Simulation summary

Crystal; Symmetry; System; Functional; Remark; Surface energy [J m⁻²]
BaMn2P2; I4/mmm; (101) surface, 7.2 Å film; r2SCAN; doubtful: it includes the strain energy of another functional's geometry; 1.02
Li-Ir-Ga compound LiIrGa2; Fm-3m, no. 225; (110) slab, 10.6 Å thick film; r2SCAN; doubtful: it includes the strain energy of another functional's geometry; 1.07